Computed values

According to v2-sregTM, Pd$_{5}$Co (Cmmm) has a N(E) within ~0.2 eV of E$_{F}$ of 1.218 states/eV per atom, a DOS spin polarization near E$_{F}$ of -51.82 % and a maximum spin magnetic moment on a single atom of 2.214 μ_B.

At the r2SCAN+SOC level, Lu$_{2}$SiS (R$\bar{3}$m) (fixed Sc$_{2}$SiS cell) shows a N(E) within ~0.2 eV of E$_{F}$ of 0.274 states/eV per atom and an average Fermi velocity of 4.888 10⁵ m/s.